First-principles data

tetragonal LiAgGa2Se4 in I-42m, #121, on the lattice of LiAgGa2S4 / PBEsol (remark: doubtful) / mean electronic dielectric constant ε_∞: 7.519 / polarization-averaged long-wavelength refractive index: 2.742
SrP2O6 in C2/m / PBEsol / mean electronic dielectric constant ε_∞: 3.373 / polarization-averaged long-wavelength refractive index: 1.837; vs lab value: SrP2O6 (amorphous): refractive index = 1.5614 (at 546 nm)
orthorhombic BiSbO3 in Pna2_1, #33 / r2SCAN / mean electronic dielectric constant ε_∞: 4.938 / polarization-averaged long-wavelength refractive index: 2.222
cubic KSrRhH6 in F-43m, #216, +3% biaxial strain in the (110) plane / HLE16 / mean electronic dielectric constant ε_∞: 3.136 / polarization-averaged long-wavelength refractive index: 1.771
rhombohedral cadmium hafnate in R-3, #148 / AK13 / mean electronic dielectric constant ε_∞: 3.984 / polarization-averaged long-wavelength refractive index: 1.996 / birefringence n_∥ − n_⊥ relative to the optic axis: -0.093
monoclinic Ca2Cu4Se3S in Cm, #8 / PBEsol (remark: doubtful) / mean electronic dielectric constant ε_∞: 9.787 / polarization-averaged long-wavelength refractive index: 3.128
triclinic InAu2AsSe4 in P1, #1 / PBEsol (remark: doubtful) / mean electronic dielectric constant ε_∞: 12.02 / polarization-averaged long-wavelength refractive index: 3.467
CsKSb2SSe3 in P1, -2.25% biaxial strain in the (001) plane, other dimensions held / r2SCAN+D3(BJ)-ATM / mean electronic dielectric constant ε_∞: 5.322 / polarization-averaged long-wavelength refractive index: 2.307